Computed values

* ZrSiO$_{4}$ in I4$_{1}$/amd, P$_{Si}$, charge 0, spin 1/2, about Cs symmetry, nucleus: Zr with 8 O at 2.19 to 2.33 Å, with the most spin: DFT-HSE06 (remark: hardly checked against measurements for such a metal; this charge is never the stable one; the orbital term is left out, and may be large; the isotropic part lacks core polarization) axial ⁹¹Zr hyperfine coupling b (A∥ = a + 2b) 27.3 MHz
* monoclinic ZrO2 in P21/c, Hf on Zr's site next to La on Zr's site, charge 0, spin 1/2, about C1 symmetry, nucleus: Zr with 7 O at 2.03 to 2.33 Å, 3.9 Å from the atom with the most spin: PBEsol on HSE06 geometries (remark: a lower, rearranged state exists; the isotropic part lacks core polarization) axial ⁹¹Zr hyperfine coupling b (A∥ = a + 2b) -3.74 MHz
* monoclinic HfO$_{2}$, nearest-neighbor La$_{Hf}$–Zr$_{Hf}$ pair, charge 0, spin 1/2, about C1 symmetry, nucleus: Zr with 7 O at 1.97 to 2.27 Å, part of the defect, 3.89 Å from the atom with the most spin: r²SCAN on HSE06 geometries (remark: the isotropic part lacks core polarization; in a test radical the isotropic part was over 25% off the all-electron value) axial ⁹¹Zr hyperfine coupling b (A∥ = a + 2b) -0.08 MHz
* ordered Hf$_{0.5}$Zr$_{0.5}$O$_{2}$ in Pc, nearest-neighbor C$_{O}$–Mg$_{Hf}$ pair, polar orthorhombic phase, Hf and Zr in alternate (001) planes, charge +1, spin 1/2, on the O site with 2 Hf and 1 Zr at a mean 2.11 Å, about C1 symmetry, nucleus: Zr with 7 O at 2.10 to 2.30 Å, 2.98 Å from the atom with the most spin: DD-PBE0 on HSE06 geometries (remark: this charge is never the stable one; the isotropic part lacks core polarization) axial ⁹¹Zr hyperfine coupling b (A∥ = a + 2b) -2.04 MHz